## a-Al₃₁.₅Y₁₀.₃Sc₃.₁O₃₀.₃N₂₄.₈
r²SCAN with HSE06's shift results
remark: a learned potential made the glass
computed Tauc bandgap Eg: 4.18 eV
n(633 nm): 2.010

## a-Zn-Ga-O (cation ratio Zn:Ga = 79:21)
DFT-r2SCAN results
remark: a learned potential made the glass
low-frequency dielectric constant: 12.2

## a-IGTO (In:Sn:Ga = 40:40:20)
r²SCAN+rVV10 results
remark: a learned potential made the glass
ρ: 6.440 g/cm³
Young's modulus: 113 GPa
mean coordination of the cations: 5.54
mean bond distance: 2.072 Å
energy of formation ΔEf: -1.80 eV per atom

## a-Si₂₉.₆Y₅.₁Al₁.₈O₅₁.₄N₁₂.₁
r²SCAN+rVV10 results
remark: a learned potential made the glass
ρ: 2.960 g/cm³
Young's modulus: 101 GPa
mean coordination of the cations: 4.26
mean bond distance: 1.797 Å
energy of formation ΔEf: -2.68 eV per atom

## a-La₂₇.₆Al₁₄.₂O₄₈.₈N₉.₃
r²SCAN with HSE06's shift results
remark: a learned potential made the glass
computed Tauc bandgap Eg: 3.93 eV
n(633 nm): 2.061

## amorphous zinc gallium germanium oxide (Zn₀.₆₅Ga₀.₂Ge₀.₁₅O₁.₂₅)
DFT-r2SCAN results
remark: a learned potential made the glass
low-frequency dielectric constant: 11.4

## a-Si₀.₁₆₅C₀.₈₃₅:H (15 at.% H, 2.812 g/cc)
r²SCAN+rVV10 results
remark: a learned potential made the glass
Young's modulus: 352 GPa
average coordination number Z: 3.71
mean bond distance: 1.658 Å
energy of formation ΔEf: 0.469 eV per atom
scalar pressure: 14 GPa

## amorphous Si69B24Al7 oxynitride with 23% N
r²SCAN+rVV10 results
remark: a learned potential made the glass
ρ: 2.282 g/cm³
Young's modulus: 76.9 GPa
mean coordination of the cations: 3.72
mean bond distance: 1.613 Å
energy of formation ΔEf: -2.37 eV per atom